First-principles data

InPt₂Cs₂ (001) surface (C2/m), same facet, different termination by r2SCAN+rVV10 -> γ_surf 0.1 J/m^2
AuFe (101) surface (P4/nmm) by r²SCAN -> γ_surf 1.4 J/m^2
Pd₇B₄ (100) surface (C2/c) by r²SCAN -> γ_surf 1.6 J/m^2
RhNi₂Ge₃ (001) surface (Cmmm), NM calculation by r²SCAN -> γ_surf 1.2 J/m^2
Sn₂ZnBeAs₄ (101) surface (I4̄) by r²SCAN (remark: may be polar) -> γ_surf 0.8 J/m^2
Sc₃C₂ (112̄) surface (C2/m) by r²SCAN -> γ_surf 1.2 J/m^2
K3La(O2)3 (P213), (110) surface by r²SCAN (remark: may be polar) -> γ_surf 0.5 J/m^2
BeCu₇Ge (110) surface (Cm) by r²SCAN -> γ_surf 1.4 J/m^2